compound; space group; case; theory; remark; highest zone-center phonon frequency [cm⁻¹]
TiSiC2; P3m1; -; GGA-PBEsol; without LO-TO splitting; 722
BaTiAs2; P63/mmc; +3.6% biaxial strain in the (0001) plane; r²SCAN; without LO-TO splitting; 236
B2Cl3I3; P-6; pressure: 1.5 GPa; HSE06+D3; without LO-TO splitting; 948
Cu2AlBSe4; I-4; +3% uniaxial deformation along [001]; HSEsol; without LO-TO splitting; 577
Au2Te2S; C2/m; -; GGA-PBEsol; without LO-TO splitting; 305
Zn2Cu; P4/nmm; -; GGA-PBEsol; without LO-TO splitting; 224
NbCuNi6; Cmmm; at 2 GPa; GGA-PBEsol; without LO-TO splitting; 285
In3GaP2Sb2; C2/m; on the lattice of In3GaAs2Sb2; HSE; without LO-TO splitting; 208